Computed values

monoclinic In6Ga4P6Sb3As (Pm) was studied in PBE, where its energy of mixing ΔE_mix (reference states: In3Ga2P3As2 and In3Ga2P3Sb2, both in space group Cm) equals -1.577 meV/atom.